W3Ge2Si4 (Fmm2), V_W^0 (next to 2 Ge and 8 Si), 27-atom cell | PBE | average outward relaxation of the first-neighbor shell around the defect -0.025 angstrom | maximum host-atom displacement 0.117 angstrom
W3TaN4 (C2), V_W^0 (site 1 of 3), 24-atom cell | PBE | average outward relaxation of the first-neighbor shell around the defect 0.064 angstrom | maximum host-atom displacement 0.119 angstrom
V2SeTe3 (P3m1), neutral Se-on-Te antisite (site 2 of 3), 24-atom cell | PBE+D3(BJ) | average outward relaxation of the first-neighbor shell around the defect -0.060 angstrom | maximum host-atom displacement 0.060 angstrom
2H-SiC (P63mc), V_Si^0, 36-atom cell | PBEsol | average outward relaxation of the first-neighbor shell around the defect 0.180 angstrom | maximum host-atom displacement 0.190 angstrom